First-principles data

Task: estimate the HSE06 hybrid DFT result for a (110)-oriented surface of AgAuSb (F-43m) (t_film = 4.5 Å) (remark: doubtful).
Answer: work function Φ 4.77 eV

Task: estimate the HSE06 hybrid DFT result for a (110)-oriented surface of CoGaNbRh (F-43m) (t_film = 6.4 Å).
Answer: net magnetic moment μ 0.22 μ_B/atom

Task: estimate the r2SCAN+rVV10 result for V(Se)[0] (site 2 of 4) in ordered TaW0.5Mo0.5Se4 (P-6m2) (simulation box of 36 atoms).
Answer: average DOS within approximately ±0.4 eV of the Fermi level 0.383 states/eV per atom

Q: What does DFT-LDA give for HfN2TiZr (Cm)?
A: The average DOS within approximately ±0.4 eV of the Fermi level is 0.457 states/eV per atom.

Task: estimate the r2SCAN meta-GGA result for a (11-20)-oriented surface of CoCuIrRh (P3m1) (t_film = 5.3 Å).
Answer: net magnetic moment μ 1.04 μ_B/atom

Q: What does PBEsol+DMFT give for CoFeGaNi (I-4m2)?
A: The largest paramagnetic-state d-shell local moment at long times is 2.334 μ_B and the max. instantaneous d moment is 2.604 μ_B.

Q: What does HSE06 hybrid DFT give for Pd(Ir) in Ir2Y5 (P-1) (1 in every 8 substituted)?
A: The average DOS within approximately ±0.4 eV of the Fermi level is 0.800 states/eV per atom.

Q: What does r2SCAN meta-GGA give for ordered MgGe0.5Sn0.25Si0.25N2 (C2)?
A: The computed band gap is 2.87 eV.

Q: What does r2SCAN+D3(BJ) give for the (010) surface of InGa4As5 (Cm) (6.1 Å film) (remark: doubtful: it includes the strain energy of another functional's geometry)?
A: The surface energy per unit area is 0.84 J m-2.

Q: What does HSE06 hybrid DFT give for V(Ti)[0] (site 2 of 3) in N6TaTi5 (C2/m) (36-atom supercell, referenced to the pure elements) (remark: doubtful: it includes the strain energy of another functional's geometry)?
A: The formation energy E_f is 2.42 eV.

Task: estimate the r2SCAN meta-GGA result for Sn(Ga) (next to 1 P and 3 Sb) in ordered GaP0.375As0.25Sb0.375 (P3m1) (1 in every 24 substituted).
Answer: unit cell dimension a 4.084 angstrom, unit-cell edge length c 26.93 angstrom, average distance from the impurity site to the 4 nearest atoms 2.687 angstrom and relative change in volume per atom 1.359 %

Q: What does optB88-vdW give for Cu3Ga2Pd3 (Pmmm)?
A: The average DOS within approximately ±0.4 eV of the Fermi level is 0.307 states/eV per atom.

Q: What does HSE12 give for a (001)-oriented surface of B2NbNi (Pnma) (t_film = 8.1 Å) (remark: doubtful: it includes the strain energy of another functional's geometry)?
A: The surface energy per unit area is 3.26 J m-2.

Task: estimate the OFR2 result for Bi(Si) in Os2Si2U (Fmmm) (1 in every 16 substituted) (remark: doubtful: it includes the strain energy of another functional's geometry).
Answer: energy of substitution 3.62 eV

Q: What does r2SCAN meta-GGA give for Mo3Ir (Pm-3n)?
A: The unit cell dimension a is 4.968 angstrom.
When it is measured, a = 4.968 Å (A15).

Q: What does GGA-PBEsol give for a (101)-oriented surface of Al2BaSi2 (I4/mmm) (t_film = 4.0 Å)?
A: The work function Φ is 4.60 eV.

Q: What does GGA-PBEsol give for Ga(Si) in CSiTi2 MAX phase (25% Ga doping)?
A: The average DOS within approximately ±0.4 eV of the Fermi level is 0.373 states/eV per atom.

Task: estimate the GGA-PBEsol result for As substituting for Si in MgSiO3 post-perovskite (Cmcm) (1 in 12).
Answer: total spin moment per cell 1 μ_B and largest on-site spin moment 0.233 μ_B

Task: estimate the GGA-PBEsol result for Co2Nb (P63/mmc).
Answer: average DOS within approximately ±0.4 eV of the Fermi level 1.459 states/eV per atom, near-EF spin polarization -6.23 % and largest on-site spin moment 0.579 μ_B

Task: estimate the r2SCAN meta-GGA result for CoCuNi4 (P4/mmm).
Answer: computed band gap 0.00 eV

Q: What does HSE06 hybrid DFT give for ordered In0.75Al0.25P0.75As0.25 (Cm)?
A: The computed largest energy gap near the Fermi level is 1.703 eV and the computed gap between the highest occupied and lowest unoccupied levels is 1.703 eV.

Q: What does HSE06 hybrid DFT give for a (100)-oriented surface of BaMg2Si2 (I4/mmm) (t_film = 13.8 Å)?
A: The average DOS within approximately ±0.2 eV of the Fermi level is 0.126 states/eV per atom.

Task: estimate the v2-sregTM result for Hf substituting for Ca in Ca2Rh3CuSb4 (C222) (1 in 6).
Answer: average DOS within approximately ±0.4 eV of the Fermi level 0.517 states/eV per atom

Task: estimate the GGA-PBEsol result for a (11-20)-oriented surface of GeMoO2 (R-3m) (t_film = 4.2 Å) (remark: doubtful).
Answer: average DOS within approximately ±0.2 eV of the Fermi level 0.491 states/eV per atom

Task: estimate the GGA-PBEsol result for Al(Co) in Co2NpSi2 (I4/mmm) (10% Al doping) (remark: not the ground state).
Answer: average DOS within approximately ±0.4 eV of the Fermi level 1.669 states/eV per atom, near-EF spin polarization 59.98 %, total spin moment per cell 18.42 μ_B and largest on-site spin moment 3.130 μ_B

Task: estimate the r2SCAN+SOC result for a (11-20)-oriented surface of AlPtY4Zn2 (R-3m) (t_film = 12.4 Å).
Answer: computed band gap 0.00 eV

Task: estimate the mBEEF result for Ti(In) in zinc blende InP (F-43m) (1 in every 16 substituted).
Answer: total spin moment per cell 1 μ_B and largest on-site spin moment 0.873 μ_B

Task: estimate the HSE03 result for a (110)-oriented surface of MgRhRuZr (F-43m) (t_film = 4.5 Å).
Answer: work function Φ 4.16 eV

Q: What does N12 give for Ge(Pb) (site 3 of 3) in Pb3S4SeSn2 (C2) (1 in every 15 substituted) (remark: doubtful: the cells may differ in a second way, such as a distortion that only some of them made, so their differences needn't come from the stated change)?
A: The computed largest energy gap near the Fermi level is 0.453 eV.

Task: estimate the r2SCAN meta-GGA result for Co5IrPd6 (Cm) (dopants on nearby sites) (remark: doubtful).
Answer: total spin moment per cell 25.66 μ_B

Task: estimate the HISS result for perovskite NdO3Sc.
Answer: net magnetic moment μ 0.60 μ_B/atom

Q: What does r2SCAN meta-GGA give for Cl(Se) (4-fold site) in BaCuSe3Y (Cmcm) (1 in every 18 substituted)?
A: The computed largest energy gap near the Fermi level is 1.326 eV and the computed gap between the highest occupied and lowest unoccupied levels is 0.000 eV.